Computed values

| Compound | Space group | System | Method | Remark | E_f [eV] |
|---|---|---|---|---|---|
| ZrTiMoPd | F-43m | neutral Ti vacancy, 32-atom cell, from the pure elements | PET-OMat-S (machine-learned potential) | - | 3.33 |
| Ga1 N4 Sc3 | #65 | neutral vacant nitrogen site (VN) (next to 1 Ga and 5 Sc), 32-atom cell, from the pure elements | DFT-r2SCAN | - | 3.96 |
| Ba1 Ca1 N4 | #5 | neutral calcium self-interstitial (Caᵢ), 24-atom cell, from the pure elements | r2SCAN+SOC | doubtful: it includes the strain energy of another functional's geometry | 2.45 |
| Hg1 Na2 Se2 | #139 | neutral mercury-on-selenium antisite defect (HgSe), 25-atom cell, from the pure elements | MACE-MPA-0 (machine-learned potential) | - | 1.31 |
| Cl6 K1 La1 Na2 | #146 | neutral lanthanum-on-sodium antisite defect (LaNa) (site 1 of 2), 30-atom cell, from the pure elements | DFT-HSE06 | doubtful: it includes the strain energy of another functional's geometry | 1.35 |
| Al1 O6 Ta1 Zr1 | #102 | neutral vacant oxygen site (VO) (site 3 of 3), 36-atom cell, from the pure elements | r2SCAN+D3(BJ)-ATM | doubtful: it includes the strain energy of another functional's geometry | 7.15 |
| Al7 As8 Ga1 | #38 | neutral vacant arsenic site (VAs) (site 3 of 5), 64-atom cell, from the pure elements | DFT (LDA) | doubtful: it includes the strain energy of another functional's geometry | 4.26 |
| Mo1 W1 | #129 | neutral vacant tungsten site (VW) (site 1 of 2), 32-atom cell, W-rich | DFT-HSE06 | doubtful: it includes the strain energy of another functional's geometry | 4.05 |
| Fe6 Ga6 Hf1 | #71 | neutral vacant iron site (VFe) (site 2 of 2), 26-atom cell, from the pure elements | BEEF-vdW | doubtful: it includes the strain energy of another functional's geometry | 1.60 |
| S3 Sc4 | #65 | neutral vacant sulfur site (VS) (site 1 of 2), 28-atom cell, Sc-rich | r2SCAN-L | doubtful: it includes the strain energy of another functional's geometry | 0.81 |
| Bi5 Sb1 Se3 Te6 | - | neutral selenium-on-tellurium antisite defect (SeTe) (site 4 of 6) in a sheet, 30-atom cell, from the pure elements | DFT-r2SCAN | - | -0.16 |
| In7P3As4 | Imm2 | neutral In vacancy (site 4 of 4), 28-atom cell, from the pure elements | DFT-HSE06 | doubtful: it includes the strain energy of another functional's geometry | 4.85 |
| As2 Ga1 In5 N4 | #8 | neutral lithium interstitial (Liᵢ), 24-atom cell, from the pure elements | DFT-HSE06 | doubtful: it includes the strain energy of another functional's geometry | 0.02 |
| α-CaB₂H₈ | #70 | neutral vacant boron site (VB), 44-atom cell, from the pure elements | vdW-DF-cx | doubtful: it includes the strain energy of another functional's geometry | 2.88 |
| Al1 Cr2 O6 Sc1 | #146 | neutral vacant scandium site (VSc), 40-atom cell, from the pure elements | DFT-HSE06 | doubtful: it includes the strain energy of another functional's geometry | 11.57 |
| S2 Zr5 | #2 | neutral hydrogen interstitial (Hᵢ), 28-atom cell, S-rich | DFT-HSE06 | doubtful: it includes the strain energy of another functional's geometry | -0.58 |
| Cd4 Se1 Te3 | #7 | neutral cadmium-on-tellurium antisite defect (CdTe) (site 3 of 3), 32-atom cell, from the pure elements | DFT (LDA) | doubtful: it includes the strain energy of another functional's geometry | 2.64 |
| Ba3 Nb4 O12 | #229 | neutral hydrogen interstitial (Hᵢ), 38-atom cell, from the pure elements | r2SCAN+SOC | doubtful: it includes the strain energy of another functional's geometry | 0.97 |
| Ge2 La6 Se3 Si1 | #12 | neutral vacant germanium site (VGe), 36-atom cell, from the pure elements | DFT-HSE06 | doubtful: it includes the strain energy of another functional's geometry | 1.87 |
| MnAu2 | Pnma | neutral He interstitial, 24-atom cell, Au-rich | r2SCAN+rVV10 | doubtful: it includes the strain energy of another functional's geometry | 2.89 |
| Al4 Cu7 Ga1 | #2 | neutral vacant aluminum site (VAl) (next to 3 Al, 8 Cu and 1 Ga), 24-atom cell, from the pure elements | TM | doubtful: it includes the strain energy of another functional's geometry | 1.37 |
| Au1 In4 Ti5 | #123 | neutral vacant indium site (VIn) (site 1 of 2), 40-atom cell, from the pure elements | DFT-r2SCAN | - | 2.65 |
| Cr1 Ta7 | #166 | neutral vacant tantalum site (VTa) (site 1 of 3), 32-atom cell, Cr-rich | DFT-r2SCAN | - | 3.57 |
| In5Ga3N8 | Pm | neutral Ga-on-In antisite (site 3 of 5), 32-atom cell, from the pure elements | MACE-MPA-0 (machine-learned potential) | - | -0.79 |
| S6 Ti1 Zr2 | #164 | neutral copper interstitial (Cuᵢ), 36-atom cell, from the pure elements | BEEF-vdW | doubtful: it includes the strain energy of another functional's geometry | 0.19 |
| Nb3 Sn2 V4 | #164 | neutral tin-on-niobium antisite defect (Sn_{Nb}) (next to 6 Sn and 8 V), 36-atom cell, from the pure elements | DFT-r2SCAN | doubtful: a missing or small moment may come from starting with too little spin, or none | 0.28 |
| Cd1 Mg3 S6 Zn2 | #160 | neutral vacant magnesium site (VMg) (site 2 of 3), 48-atom cell, from the pure elements | PET-OMat-S (machine-learned potential) | - | 5.13 |
| As1 Ga4 P3 | #17 | neutral phosphorus-on-arsenic antisite defect (PAs), 32-atom cell, from the pure elements | optB88-vdW | doubtful: it includes the strain energy of another functional's geometry | -0.28 |
| Bi1 Pd1 Se1 | #156 | neutral selenium-on-palladium antisite defect (SePd), 27-atom cell, from the pure elements | r2SCAN+SOC | doubtful: it includes the strain energy of another functional's geometry | 0.80 |
| Co1 Y2 Zn1 | #123 | neutral yttrium-on-zinc antisite defect (YZn), 32-atom cell, from the pure elements | MACE-MPA-0 (machine-learned potential) | - | 1.95 |
| LaPt4Ge12 | Im-3 | neutral H interstitial, 34-atom cell, from the pure elements | DFT-r2SCAN | - | 0.30 |
| TaW3N4 | Pmm2 | neutral Ta vacancy, 32-atom cell, from the pure elements | PET-OMat-S (machine-learned potential) | - | 0.81 |